Ti2ZrHfO8 in I-4, neutral titanium vacancy defect (site 1 of 2), 24 atoms/cell by r²SCANh -> calculated widest gap near the Fermi level 2.142 eV, calculated gap between filled and empty levels 1.649 eV, net spin moment of the cell 4 μB, largest spin moment on one atom 0.750 μB
Pd3Co (111) surface in Pm-3m, 6.7 Å thick film by LDA (VWN) -> net moment 0.76 μB/atom
AlTi2Hf2N3 in P63/mmc by DFT-r2SCAN -> lattice constant a 3.101 Å, lattice constant c 23.98 Å
Sc8Te in P-62m by WC -> calculated band gap 0.00 eV
Mo2Ti2CN3 (100) surface in Imm2, 5.7 Å thick film by DFT-PBEsol -> surface energy 2.63 J/m2
Ta4ZrC5 in C2/m by DFT-r2SCAN -> lattice constant a 10.57 Å, lattice constant b 3.184 Å, lattice constant c 7.809 Å
Pd2PbAs2 in P4/nmm by DFT-PBEsol -> calculated band gap 0.00 eV
Al5P3As2 (11-20) surface in R3m, 4.0 Å thick film by DFT-HSE06 -> calculated band gap 2.89 eV
gallium(III) phosphide (110) surface, 5.8 Å thick film by DFT-PBEsol -> ionization energy 5.42 eV; vs experiment: ionisation energy 5.98 eV (single crystal, (110) face, 1x1 surface)
NaBiS2 in R-3m, (11-20) surface, 4.1 Å film by PBE+D3(BJ) -> ionization energy 4.65 eV
Sn3Si in P-4m2 by GFN1-xTB (tight binding) (remark: doubtful) -> volume 20.4 Å³/atom
FeCo, film, in (110) orientation,, thickness ~12 Å, Ti replacing the outermost Fe atoms by DFT (LDA) -> work function 4.50 eV
Cs3K3ZnSe4 in P63mc by PET-OMat-S (machine-learned potential) -> volume 37.8 Å³/atom
FeGa2S4 in P-3m1 by LDA (VWN) -> density of states within about 0.2 eV of the Fermi level 0.659 states/eV per atom, spin polarisation near the Fermi level -43.88 %, largest spin moment on one atom 3.184 μB
sodium yttrium fluoride (11-20) surface in R-3m, 5.9 Å thick film by PBE0@PBE -> calculated band gap 8.84 eV
SnSiGe2 (010) surface in Fmm2, hydrogen-terminated film, 9.9 Å thick by PET-MAD-S 1.6 (machine-learned potential) -> surface energy relative to the bulk and H2 molecules 0.532 J/m²